[r2SCAN] Zr2TaMn in P4mm, No. 99: orbital-resolved DOS at EF for Zr 4d (eV⁻¹ per Zr atom) = 1.08, orbital-resolved DOS at EF for Ta 5d (eV⁻¹ per Ta atom) = 0.59, orbital-resolved DOS at EF for Mn 3d (eV⁻¹ per Mn atom) = 0.75